Computed values

Formula & Space group & System & Functional & m$_e$* [mₑ] \\
\hline
ScNbS$_4$ & I$\bar{4}$ & - & r2SCAN+D3(BJ) & 1.47 \\
TiSiC2 & P3m1 & - & rSCAN & 0.75 \\
Pb$_3$ZrSn$_2$O$_9$ & P$\bar{3}$m1 & - & DFT-PBE & 0.32 \\
InGaO$_3$ & R3c & - & GLLB-SC & 0.23 \\
GaAl$_2$Sb$_3$ & I$\bar{4}$m2 & -0.5% uniaxial deformation along [001] & DFT (r2SCAN) & 0.13 \\
YScLa2O6 & P-3m1 & - & DFT (r2SCAN) & 0.55 \\
Al$_6$Sb$_5$As & Pm & - & DFT (r2SCAN) & 0.19 \\
GeBi$_3$SbS$_7$ & P3m1 & - & GLLB-SC & 0.29 \\